compound; system; theory; remark; ¹⁷O quadrupole coupling constant (C_Q) [MHz]
amorphous InGaZnO4 (cooled at 270 K/ps); O atom (bonded to 2 In, 1 Ga and 1 Zn at 1.81 to 2.45 Å), defect-free, quenched sample 5; HSE06 on r2SCAN geometries; "such values missed their lab check; a learned potential made the glass"; 2.60